Calculated properties

Crystal  Symmetry  Functional  Result
C₉H₁₀NO₉Sm  P1̄, No. 2  r2SCAN+rVV10  mean atoms-in-molecules (AIM) basin volume for N 13.4 Å^3; mean atoms-in-molecules (AIM) basin volume for H 4.1 Å^3; mean atoms-in-molecules (AIM) basin volume for Sm 14.7 Å^3; mean atoms-in-molecules (AIM) basin volume for C 7.9 Å^3; mean atoms-in-molecules (AIM) basin volume for O 16.4 Å^3
RuRhP  Pnma, No. 62  r²SCAN  mean atoms-in-molecules (AIM) basin volume for Ru 13.5 Å^3; mean atoms-in-molecules (AIM) basin volume for Rh 14.5 Å^3; mean atoms-in-molecules (AIM) basin volume for P 11.8 Å^3
Sr3ScCrO6  R-3c  r2SCAN+U  mean atoms-in-molecules (AIM) basin volume for Sr 16.1 Å^3; mean atoms-in-molecules (AIM) basin volume for Sc 9.0 Å^3; mean atoms-in-molecules (AIM) basin volume for Cr 7.5 Å^3; mean atoms-in-molecules (AIM) basin volume for O 13.9 Å^3
Y₂MgRu₅Si₂  P4/mbm, No. 127  r²SCAN  mean atoms-in-molecules (AIM) basin volume for Y 13.8 Å^3; mean atoms-in-molecules (AIM) basin volume for Mg 5.6 Å^3; mean atoms-in-molecules (AIM) basin volume for Ru 21.6 Å^3; mean atoms-in-molecules (AIM) basin volume for Si 10.5 Å^3
PdAuZnGa  F4̄3m, No. 216  r²SCAN  mean atoms-in-molecules (AIM) basin volume for Pd 17.1 Å^3; mean atoms-in-molecules (AIM) basin volume for Au 19.7 Å^3; mean atoms-in-molecules (AIM) basin volume for Zn 11.2 Å^3; mean atoms-in-molecules (AIM) basin volume for Ga 12.3 Å^3
Nb2Ni3Cu  P63/mmc  r²SCAN  mean atoms-in-molecules (AIM) basin volume for Nb 14.5 Å^3; mean atoms-in-molecules (AIM) basin volume for Ni 12.3 Å^3; mean atoms-in-molecules (AIM) basin volume for Cu 11.9 Å^3
Nd₂US₅  Pnma, No. 62  r²SCAN  mean atoms-in-molecules (AIM) basin volume for Nd 18.7 Å^3; mean atoms-in-molecules (AIM) basin volume for U 18.8 Å^3; mean atoms-in-molecules (AIM) basin volume for S 25.4 Å^3
Th2Zn2In  Cmmm  r²SCAN  mean atoms-in-molecules (AIM) basin volume for Th 26.4 Å^3; mean atoms-in-molecules (AIM) basin volume for Zn 19.7 Å^3; mean atoms-in-molecules (AIM) basin volume for In 29.2 Å^3
SrAu₂In₂  I4/mmm, No. 139  r²SCAN  mean atoms-in-molecules (AIM) basin volume for Sr 20.3 Å^3; mean atoms-in-molecules (AIM) basin volume for Au 29.5 Å^3; mean atoms-in-molecules (AIM) basin volume for In 22.5 Å^3
Na₂SrCaCl₆  R3, No. 146  r2SCAN+rVV10  mean atoms-in-molecules (AIM) basin volume for Na 9.2 Å^3; mean atoms-in-molecules (AIM) basin volume for Sr 19.0 Å^3; mean atoms-in-molecules (AIM) basin volume for Ca 13.4 Å^3; mean atoms-in-molecules (AIM) basin volume for Cl 35.8 Å^3
Fe6AlGe  Cmmm  r²SCAN  mean atoms-in-molecules (AIM) basin volume for Fe 12.5 Å^3; mean atoms-in-molecules (AIM) basin volume for Al 7.6 Å^3; mean atoms-in-molecules (AIM) basin volume for Ge 14.9 Å^3
La₆RuPt₂  P2₁/c, No. 14  r²SCAN  mean atoms-in-molecules (AIM) basin volume for La 30.0 Å^3; mean atoms-in-molecules (AIM) basin volume for Ru 29.1 Å^3; mean atoms-in-molecules (AIM) basin volume for Pt 36.2 Å^3
TaFe₂Ni  P4/mmm, No. 123  r²SCAN  mean atoms-in-molecules (AIM) basin volume for Ta 13.1 Å^3; mean atoms-in-molecules (AIM) basin volume for Fe 12.0 Å^3; mean atoms-in-molecules (AIM) basin volume for Ni 12.6 Å^3
DyPd₂Ge  Pnma, No. 62  r²SCAN  mean atoms-in-molecules (AIM) basin volume for Dy 16.2 Å^3; mean atoms-in-molecules (AIM) basin volume for Pd 19.9 Å^3; mean atoms-in-molecules (AIM) basin volume for Ge 16.3 Å^3
CsBe₂P₃O₁₀  C2/c, No. 15  r²SCAN  mean atoms-in-molecules (AIM) basin volume for Cs 36.2 Å^3; mean atoms-in-molecules (AIM) basin volume for Be 1.4 Å^3; mean atoms-in-molecules (AIM) basin volume for P 2.8 Å^3; mean atoms-in-molecules (AIM) basin volume for O 16.9 Å^3
Ti₂TcRu  Fm3̄m, No. 225  r²SCAN  mean atoms-in-molecules (AIM) basin volume for Ti 9.3 Å^3; mean atoms-in-molecules (AIM) basin volume for Tc 19.5 Å^3; mean atoms-in-molecules (AIM) basin volume for Ru 20.1 Å^3
ternary skutterudite Rh₂Ge₃S₃  -  r²SCAN  mean atoms-in-molecules (AIM) basin volume for Rh 17.1 Å^3; mean atoms-in-molecules (AIM) basin volume for Ge 15.8 Å^3; mean atoms-in-molecules (AIM) basin volume for S 20.3 Å^3
KPrF₄  Pnma, No. 62  r²SCAN  mean atoms-in-molecules (AIM) basin volume for K 18.5 Å^3; mean atoms-in-molecules (AIM) basin volume for Pr 16.0 Å^3; mean atoms-in-molecules (AIM) basin volume for F 14.4 Å^3
CaPd3B  P21/m  r²SCAN  mean atoms-in-molecules (AIM) basin volume for Ca 12.2 Å^3; mean atoms-in-molecules (AIM) basin volume for Pd 19.4 Å^3; mean atoms-in-molecules (AIM) basin volume for B 7.6 Å^3
RbTl3Mn2Cl9  P-3m1  r2SCAN+U+rVV10  mean atoms-in-molecules (AIM) basin volume for Rb 27.5 Å^3; mean atoms-in-molecules (AIM) basin volume for Tl 31.5 Å^3; mean atoms-in-molecules (AIM) basin volume for Mn 10.2 Å^3; mean atoms-in-molecules (AIM) basin volume for Cl 28.8 Å^3
Sc₂Mg₃  R3̄m, No. 166  r²SCAN  mean atoms-in-molecules (AIM) basin volume for Sc 20.7 Å^3; mean atoms-in-molecules (AIM) basin volume for Mg 20.4 Å^3
CuSe₃O₉  Cc, No. 9  r2SCAN+U  mean atoms-in-molecules (AIM) basin volume for Cu 11.0 Å^3; mean atoms-in-molecules (AIM) basin volume for Se 11.0 Å^3; mean atoms-in-molecules (AIM) basin volume for O 16.6 Å^3
SrMg₈Ir₄  I4/mmm, No. 139  r²SCAN  mean atoms-in-molecules (AIM) basin volume for Sr 18.9 Å^3; mean atoms-in-molecules (AIM) basin volume for Mg 7.6 Å^3; mean atoms-in-molecules (AIM) basin volume for Ir 40.8 Å^3
MgZrCoNi  F4̄3m, No. 216  r²SCAN  mean atoms-in-molecules (AIM) basin volume for Mg 5.4 Å^3; mean atoms-in-molecules (AIM) basin volume for Zr 14.5 Å^3; mean atoms-in-molecules (AIM) basin volume for Co 20.0 Å^3; mean atoms-in-molecules (AIM) basin volume for Ni 20.5 Å^3